r2SCAN+D3(BJ) predicts that silver on the tellurium site (Ag_Te) (6-fold site) in Te4O9 (space group R-3) (substitution level 1/8) has a substitutional energy of 7.25 eV.
r2SCAN+rVV10 predicts that tin on the manganese site (Sn_Mn) in NaMnSi2O6 clinopyroxene (substitution level 1/4) (remark: doubtful: it includes the strain energy of another functional's geometry) has a substitutional energy of 0.88 eV.
MACE-MPA-0 (machine-learned potential) predicts that lithium on the silver site (Li_Ag) (next to 10 Ag and 2 Al) in Ag2Al (space group P2/m) (substitution level 1/16) has a substitutional energy of -0.64 eV.
r²SCAN gives tin on the antimony site (Sn_Sb) (site 5 of 7) in In2Ga5Sb7 (space group P1) (substitution level 1/14) a substitutional energy of 0.72 eV.